* C$_{16}$H$_{22}$O$_8$ (space group P$\bar{1}$), external pressure of 1 GPa: HSE06+D3(BJ) calculated E$_g$ 3.92 eV
* Hf$_4$Pt$_2$In$_5$ (space group P2/m), (001)-plane biaxial strain: -0.75%: DFT (r2SCAN) lattice parameter along the a axis 7.500 angstrom, unit cell dimension b 3.280 angstrom, lattice constant c 9.333 angstrom, ρ 12.17 g/cm³, mean distance to the closest neighbouring atom 2.804 angstrom, shortest In–neighbor distance in the first coordination shell 2.848 angstrom
* rutile VO$_2$ (space group P4$_2$/mnm), uniaxial strain ε = -0.75% along [110]: revTPSS electronic DOS in a window of about ±0.2 eV centered on the Fermi energy 0.471 states/eV per atom, spin polarization near the Fermi level 99.80 %, highest spin moment of any atom 1.049 Bohr magnetons
* AuAs$_3$O$_8$ (space group C2/m): HSE03 calculated minimum vertical band gap 1.736 eV
* TiFe$_3$ (space group Pm$\bar{3}$m): MS-B86bl (remark: doubtful) cell volume per atom 12.4 Å³/atom
* Pt$_2$Ag (space group I4/mmm): r2SCAN+SOC electronic DOS in a window of about ±0.2 eV centered on the Fermi energy 0.849 states/eV per atom
* Fe$_3$Pd (space group Pmmn): DFT (PBEsol) calculated E$_g$ 0.00 eV
* ordered Hf$_{0.4}$Zr$_{0.6}$Se$_{0.8}$Te$_{1.2}$ (space group Cm), uniaxial strain ε = -3% along [100]: r2SCAN+D3(BJ) cell volume per atom 28.5 Å³/atom
* CoRuAl (space group I4mm): MACE-MPA-0 (machine-learned potential) c$_{44}$ 127.5 GPa, ν$_H$ 0.279, polycrystalline P-wave velocity 5.591 km s⁻¹, speed of sound (shear waves, polycrystal) 3.094 km s⁻¹, elastic Debye temperature θ$_D$ 442.6 K
* Cs$_2$TeCl$_4$Br$_2$ (space group I4/mmm): optB88-vdW cell volume per atom 33.6 Å³/atom
* ScHf$_2$Fe$_9$ (space group R$\bar{3}$m), uniaxial strain ε = -1.5% along [0001]: DFT (r2SCAN) calculated E$_g$ 0.00 eV
* K$_2$GeBr$_6$ (space group I4/m): PET-OMat-S+D3(BJ) (machine-learned potential) heat of formation -1.37 eV atom⁻¹